Formula; Space group; Functional; Remark; Formation energy [eV per atom]
Hg6S5Se; P31m; PBEsol+D3; doubtful: it includes the strain energy of another functional's geometry; -0.23